crystal	symmetry	system	theory	result
FeGa	P4/mmm	-	DFT (r2SCAN)	shear modulus G 75 GPa; Young's modulus E 191 GPa
SrLaAlGeO₆	F4̄3m	-	DFT (r2SCAN)	shear modulus G 135 GPa; Young's modulus E 331 GPa
Li₃₁MnO₈SeCl₁₅	Pm	-	hybrid DFT (HSE06)	calculated band gap 4.19 eV
Ge₃B₇As₃N₇	P3	neutral vacant N site, N-rich limit	DFT (r2SCAN)	energy of formation 7.53 eV
LiNb₂S₄	Pnnm	-	r2SCAN+rVV10	magnetization M 0.00 μ_B/atom
GaAlSb₂	I4̄2d	-	r2SCAN+rVV10	bulk modulus B_0 57 GPa
Ni₂TaSi(213̄0) slab	P6₃/mmc	without spin polarization	DFT-PBEsol	surface energy σ 2.78 J/m2
KBa8Cu3(AsO4)7(SO4)	P1	-	r2SCAN+U	crystal density 4.39 g/cm3